- tetragonal MgHg$_4$Te$_5$ (space group I$\bar{4}$): r2SCAN+rVV10 calculated least direct gap 0.23 eV
- (101) tetragonal NaAu$_2$Al$_2$ surface (space group P4/nmm): r2SCAN meta-GGA work function 3.45 eV
- tetragonal Cd$_4$BeSe$_5$ (space group I$\bar{4}$), neutral Se vacancy, Se-rich: HSE06 hybrid DFT formation energy 2.88 eV
- olivine-type MgAl$_2$S$_4$: r2SCAN meta-GGA shear modulus 39 GPa, Young's modulus 98 GPa
- monoclinic Mn$_9$Co$_8$CuAl$_{18}$ (space group C2/m): r2SCAN meta-GGA volume 12.6 Å³/atom
- orthorhombic Ti$_2$AlGe$_3$ (space group Amm2): r2SCAN+rVV10 volume 15.7 Å³/atom
- Zr3NbC4 (space group R-3m): r2SCAN meta-GGA bulk modulus 250 GPa
- orthorhombic Mg$_3$Cu$_2$Si$_2$ (space group Pbcm): r2SCAN meta-GGA shear modulus 30 GPa, Young's modulus 80 GPa
- tetragonal Ba$_2$MgSi$_2$O$_7$: HSE06 hybrid DFT calculated band gap 6.26 eV [measured: Ba2MgSi2O7 (phase not stated): band gap = 7.44 eV (approximate, host of Eu-doped phosphor, photoluminescence excitation)]
- monoclinic BaAu$_2$Bi$_2$ (space group P2$_1$/m): r2SCAN+rVV10 density 11.13 g/cm³, energy above competing phases -17 meV/atom, cohesive energy 3.56 eV/atom, states at Fermi level 0.32 per eV per atom
- KCuO2 (space group Cmcm), (110) surface: r2SCAN meta-GGA ionization potential 3.80 eV
- (010) orthorhombic MgZnS$_2$ surface (space group Pna2$_1$), against: water: HSE06, as a correction to r2SCAN+rVV10 ionisation energy by HSE06 7.01 eV, electron affinity by HSE06 2.92 eV
- orthorhombic Na$_2$NiO$_2$ (space group Cmc2$_1$): r2SCAN+U magnetic moment 0.00 μB/atom
- β-BiTaO$_4$: r2SCAN meta-GGA depth of the self-trapped hole's level 1.00 eV, hole self-trapping energy 0.305 eV
- orthorhombic Ba$_5$Ga$_6$O$_{14}$ (space group Cmc2$_1$), C interstitial defect: r2SCAN meta-GGA change of the cell's net moment with one C atom added 0.00 μB
- tetragonal Pd$_2$MnAl (space group I4/mmm), neutral Al vacancy: DFT (PBEsol) change of the net moment by a vacancy 0.00 μB
- KSi2BO6 (space group P212121): r2SCAN meta-GGA bulk modulus 62 GPa
- orthorhombic MnCrTeO$_6$ (space group P2$_1$2$_1$2): r2SCAN+U+rVV10 formation energy -1.60 eV/atom
- tetragonal Sc$_2$CoIn (space group P4/mmm): r2SCAN meta-GGA elongation of the equilibrium shape 1, flatness of the equilibrium shape 1.105, share of the equilibrium shape on its main form of face 41 %, mean surface energy of the equilibrium shape 1.42 J/m², formation energy of a 5 nm particle -0.252 eV per atom, sphericity of the equilibrium shape 0.95
- (023) orthorhombic Zr$_4$BeN$_2$ surface (space group Cmcm): r2SCAN meta-GGA surface energy 2.08 J/m2
- orthorhombic AcPd$_2$Al$_5$ (space group Immm): r2SCAN meta-GGA magnetic moment 0.00 μB/atom
- rhombohedral Mg$_8$PdAl$_{15}$O$_{32}$ (space group R$\bar{3}$m): r2SCAN meta-GGA formation energy -3.11 eV/atom
- AgScSe2 (space group P-3m1): DD-RSH-CAM with spin-orbit coupling calculated band gap 1.52 eV
- tetragonal Cu$_3$BeS$_4$ (space group I$\bar{4}$2m): r2SCAN meta-GGA formation energy -0.48 eV/atom